Crystal & System & Theory & Remark & Thermodynamic charge transition level ε(0/-1) referenced to the In0.5Ga0.5As valence band maximum [eV] \\
\hline
a regular As-As bond with added N near the interface of Al2O3 on As-terminated In0.5Ga0.5As(001) & 1.2 Å into the In0.5Ga0.5As from interface 1, the upper As-terminated (001) face of In0.5Ga0.5As against Al2O3 & TASK & one site in one model; one charge is only metastable; includes a wider rearrangement of the stack; the same calculation in HSE06 missed its lab check & -0.41 \\